Simulation summary

InGaZnO₄ in the amorphous phase, O atom (bonded to 2 In and 1 Ga; 3.88 Å from the defect) at an O vacancy (charge 0; the missing O was bonded to 3 In and 1 Ga; nearest metals In at 1.7 Å, In at 2.2 Å, Ga at 2.2 Å, In at 2.3 Å and Ga at 3.5 Å)
functional: LAK on r2SCAN geometries
remark: such values missed their lab check; a learned potential made the glass; it may ionize in a larger cell
oxygen-17 quadrupolar coupling C_Q: 4.53 MHz